Simulation summary

We ran r2SCAN on r2SCAN+rVV10 geometries on a free-standing (011) film of 5 cation layers cut from polar orthorhombic (Pmn21) HfO2 (indexed on a 3.4 × 5.1 × 3.8 Å cell, with 1 HF taken up on each face per 43 Å² cell, faces named by its polarization as cut) (remark: not checked against measurements; the film left that phase as it relaxed, and what it became depends on the search; sensitive to the arrangement of H) and found that its E_vac at the face with positive polarisation charge referenced to E_vac at the face with negative polarisation charge is -0.13 eV.